LuPt2B [P6222], (11-22) surface / DFT-r2SCAN / specific surface energy 1.87 J/m^2
monoclinic AsN₉ [No. 14] / DFT-HSE06 / calculated smallest direct gap 4.40 eV / calculated fundamental gap including spin–orbit effects 4.32 eV
Gd2ICl5 [Pm] / DFT-r2SCAN (remark: the magnetic order is undecided) / magnetization M 1.75 μ_B/atom
trigonal F₁₈InSb₃ [No. 165] / DFT-r2SCAN / magnetization M 0.00 μ_B/atom